Computed values

At the r²SCAN+rVV10 level, CeTe$_{2}$I$_{2}$ (space group C2/m) shows a density ρ of 5.36 g/cm3, a ΔE vs. competing phases of 101 meV per atom and a cohesive energy of 3.55 eV/atom.
According to r²SCAN+rVV10, TaIn$_{31}$Sn$_{16}$S$_{16}$ (space group P1) has a density ρ of 5.28 g/cm3, a ΔE vs. competing phases of 130 meV per atom and a cohesive energy of 3.30 eV/atom.
At the r2SCAN level, Ni$_{4}$Pt (space group Imma) shows a density ρ of 12.23 g/cm3, a ΔE vs. competing phases of 73 meV per atom, a cohesive energy of 4.86 eV/atom and a total density of states (TDOS) at E$_{F}$ of 1.13 per eV per atom.
At the r²SCAN+rVV10 level, NaPb$_{2}$IO$_{6}$ (space group P2$_{1}$/c) shows a density ρ of 7.98 g/cm3, a ΔE vs. competing phases of -55 meV per atom and a cohesive energy of 3.72 eV/atom.